Within transition-state theory on r²SCAN+rVV10 with PBEsol's prefactor, a single Al adatom at an Co-substituted B-type step of Al(111), with every second edge atom replaced by Co (remark: this method missed its lab check on barriers; the adatom is metastable, as it's lower once it enters or rearranges the surface; the slab's magnetism may be an artefact; the clean slab's structure differs between functionals; the added element's arrangement is assumed; the prefactor is assumed, and may be tenfold off) is found to have a single-path rate of adatom descent at the step via atomic exchange at 25 °C of 3.6e+10 s⁻¹ and a single-path rate of adatom descent at the step via atomic exchange at 100 °C of 9.8e+10 s⁻¹.

An unsupported Ø 1.65 nm nanowire with [100] axial orientation, made of NbAs (niobium arsenide) (I4_1md, tetragonal) (42 atoms per repeat, as Nb21As21) was studied in RPBE on rescaled r²SCAN geometries (remark: not checked against measurements; partly reconstructed from the ideal cut), where its per-atom excess energy E_exc vs. bulk (0 K) equals 0.447 eV atom⁻¹ and its (E − E_bulk)/A at 0 K (A the nominal surface area) equals 1.64 J/m^2.

amorphous HfAl2O5 with one added Li atom (Fermi level at mid-gap) was studied in PBEsol on r²SCAN geometries (remark: not checked against measurements; a learned potential made the glass), where its charge state with the lowest formation energy equals 1 e.

the 2-cation-layer free-standing (0001) slab of hexagonal wurtzite AlN (P63mc) (2×2 cell, with 3 × (OH⁻ added on the positive face and H⁺ added on the negative face) per 33 Å² cell) was studied in HSE06 on r²SCAN+rVV10 geometries (remark: this method missed its lab check; it may have no barrier to the lower form; sensitive to the arrangement of H; only metastable; the k-mesh can miss a band edge), where its IP (bulk VBM, P⁺ surface) equals 7.54 eV and its depth of the bulk valence band maximum below the vacuum level of the negative polar face equals 5.32 eV.

Within harmonic transition-state theory on rev-vdW-DF2, the reaction AlH2(EtCp)* → AlH2* + (EtCp)* on Al/Ru-terminated RuAl(110) (remark: this method missed its lab check on barriers; an adsorbate's ring lies on the surface, and has nearly left its metal; close to its periodic image, so may depend on the cell's size; the barrier may be too low, as DFT didn't follow the whole path) is found to have a log10(kf/s⁻¹) at 200 °C of -0.1, a log10(kf/s⁻¹) at 300 °C of 2.3 and a log10(kf/s⁻¹) at 400 °C of 3.9.

Within RPBE, O diffusion along the coincidence interface of Ru(0001) with Ti-terminated TiN(111) (matched at 16:13 surface cells, rotated by 13.9°, TiN strained by 0.3% and 0.3%) (remark: the same calculation in r2SCAN missed its lab check; an idealized interface) is found to have an O_i migration barrier, [2-1-10] direction of 1.50 eV and an O_i migration barrier, [01-10] direction of 1.50 eV.

Within rev-vdW-DF2 on r²SCAN+rVV10 geometries, the reaction Al-N + H2 → Al-H + H-N of one molecule with one Al-N bond in amorphous Al3O3N (lowest found in a search over such bonds) (remark: the same calculation in r2SCAN+rVV10 missed its lab check on reaction energies; a learned potential made the glass; the search is unsure in glasses with a metal) is found to have a reaction energy relative to the gas-phase molecule and the pristine glass (negative = exothermic) of 0.26 eV.

The complex formed by a nitrogen substitutional on oxygen and a silicon substitutional on yttrium in cubic Y2O3 (charge -2, C1 symmetry, local vibrational mode: the 3rd highest of 3, mainly a stretch of O-Si) was studied in RPBE at r²SCAN's lattice (remark: its lab check passed, but had no case like this), where its harmonic frequency equals 649 cm-1.

Within optB86b-vdW on r²SCAN geometries, Ga(i) diffusion in ZrN (zirconium nitride) (Fm-3m, cubic) (remark: not checked against measurements) is found to have an activation energy for migration in three dimensions of 2.80 eV, a dissolution energy of Ga at the rate-limiting saddle point (reference: bulk gallium) of 10.96 eV, a ΔE (true interstitial − most stable form, on a host atom's site) of 1.96 eV and a migration barrier for purely interstitial diffusion, without occupying a host lattice site of 0.84 eV.

Within r²SCAN+rVV10 with HSE06 band edges, argon in an interstitial position in zinc-blende ZnTe (in the growth that favours it most, with chemical potentials relative to the elements of 0 eV for Ar) (remark: a lower state may be missing; not checked against measurements) is found to have a defect formation energy at the valence band maximum (q = 0) of 2.83 eV and a formation energy ΔEf with the Fermi level at the center of the bandgap of 2.83 eV.

4L InSe (AbbA/CaaC/AbbA/BccB) (sites lettered from the bottom, anions in capitals) was studied in optB86b-vdW (remark: not checked against measurements; sensitive to the choice of valence shells), where its interlayer binding energy per interface equals 18.83 meV/Å^2.

Within B3LYP-D4/C-PCM with no outer waters, [Pb(H3SiO4)2(H2O)2]⁰(aq) (distorted seesaw, singlet, ligand bound by 2 O, protonated at O ×6; ligand, in any protonation state: silicate) is found to have a harmonic frequency of the highest-energy normal mode of 3821 cm-1.

Within r²SCAN+rVV10 on rescaled r²SCAN geometries, nitrogen in an interstitial position in TiB2 (titanium boride) (P6/mmm, hexagonal) (another low site, N next to 2 B, 1.10 Å from the nearest ideal B site) (remark: not checked against measurements) is found to have an energy above the r2SCAN most stable configuration, 2-fold B-coordinated N with host B shifted from its lattice positions, ZPE not included of 0.08 eV.

The complex formed by an aluminum substitutional on germanium and a vacant oxygen site in alpha-quartz GeO2 (in its lowest form at each charge) was studied in DD-r²SCAN (remark: the supercell may bias an open shell's anisotropy; not checked against measurements), where its strain derivative of the formation energy in charge state 0 under tensile biaxial strain in the (001) plane equals -16 meV/%, its dE_f/dε for uniaxial stress ∥ [100] (ε > 0 in tension, q = 0, min. over orientations) equals -40 meV/% and its highest slope of formation energy vs. tensile strain among defect orientations, uniaxial stress along [100], charge 0 equals 28 meV/%.

An O atom (bonded to 4 Zn; 2.67 Å from the defect) at interstitial H (charge -1; as a hydroxyl; nearest metals Zn at 2.4 Å, Zn at 2.7 Å, Zn at 2.7 Å, In at 2.8 Å and In at 2.9 Å) in amorphous indium zinc oxide with an atomic In:Zn ratio of 1:3 was studied in r²SCAN (remark: such values missed their lab check; a learned potential made the glass; it may ionize in a larger cell; metals trap two of the electrons, and in HSE06 such forms are almost never as stable as charge +1; includes a lasting rearrangement of the glass), where its NQCC C_Q for ¹⁷O equals -1.85 MHz and its ηQ equals 0.77.

An osmium substitutional on titanium in rutile TiO2 (charge +1, spin 3/2, about D2h symmetry, nucleus: Ti with 6 O at 1.93 to 2.00 Å, 3.59 Å from the atom with the most spin, mean of 4 alike) was studied in r²SCAN on HSE06 geometries, where its atomic spin population (Voronoi partitioning) equals 0.018 electrons.